Calculations on a (0001) slab in vacuum with 7 cation layers cleaved from bulk wurtzite ZnO (space group P6_3mc) (2×2 cell, with 2 × (OH⁻ added on the positive face and H⁺ added on the negative face), doped with 1 Ga for Zn and 1 N for O per 36 Å² cell, dopants in the outermost cation layer at the polarization's negative face) with one-shot HSE06 on r2SCAN+rVV10 orbitals and geometries (remark: the same calculation in r2SCAN+rVV10 missed its lab check) yield a segregation energy of Ga from the film's middle, negative if favorable of -1.303 eV per Ga.